Computed values

Compound, Case, Theory, Remark, Calculated band gap (counting any defect levels) [eV]
"(Be, Hf)-codoped w-GaN with Be on 12.5% and Hf on 12.5% of cation sites", "relaxed lattice parameters and positions (zero stress), one Ga36Be6Hf6N48 SQS, no configurational averaging", HSE, this method missed its lab check, 3.16
P21/c monoclinic phase of Hf0.5Zr0.5O2 with Sn dopants occupying 12.5% of cation sites, "relaxed lattice parameters and positions (zero stress), one Hf14Zr14Sn4O64 SQS, no configurational averaging", LDA, not checked against measurements, 3.45